Simulation summary

α-quartz SiO2, substitutional As on the Si site paired with substitutional C on the Si site
functional: r²SCAN
remark: the host may rearrange around As_Si–C_Si(-1)
pair binding energy (energy released on pairing) for As_Si^{-} + C_Si^{0} → (As_Si-C_Si)^{-}: 1.43 eV